Computed values

Hf1 Pt1 Sr1 [No. 129] was studied in DFT (r2SCAN) (remark: metallic, and in good metals electrons carry most of the heat), where its electronic contribution to the thermal conductivity at 300 K (Wiedemann–Franz law) equals 22 W m-1 K-1, its B/G equals 2.29, its longitudinal sound velocity equals 3.17 km s⁻¹, its speed of sound (transverse waves) equals 1.67 km s⁻¹, its average sound velocity equals 1.86 km s⁻¹, its θ_Debye equals 185 K and its amorphous limit of the lattice thermal conductivity equals 0.40 W m-1 K-1.
Within DFT (r2SCAN), ordered Hf₀.₅Zr₀.₅B₂ [No. 191] (remark: metallic, and in good metals electrons carry most of the heat) is found to have an electronic contribution to the thermal conductivity at 300 K (Wiedemann–Franz law) of 140 W m-1 K-1, a B/G of 1.01, a longitudinal sound velocity of 8.21 km s⁻¹, a speed of sound (transverse waves) of 5.36 km s⁻¹, an average sound velocity of 5.88 km s⁻¹, a θ_Debye of 810 K and an amorphous limit of the lattice thermal conductivity of 2.3 W m-1 K-1.